Computed values

ωB97M-V//r2SCAN+rVV10 predicts that BCl2 on α-cristobalite SiO2(101) with 4.9 single silanols per nm² (coverage 0.61 per nm², reacted: split into BOHCl (with OH from the surface, unbound) and Cl (on Si), 1 B-Cl bond opened) (remark: the same calculation in r2SCAN+rVV10 missed its lab check; other products may be lower) has a reaction energy for chemisorption from the gas, with reaction at the surface (negative = exothermic) of -0.86 eV.